Crystal  Symmetry  Case  Theory  Strain energy [meV per atom]  ⟨σ_∥⟩ (tension positive) [GPa]
Al2Zr2TeSe  P4mm  +1% biaxial strain parallel to (110)  PET-OMat-S (machine-learned potential)  0.876  0.642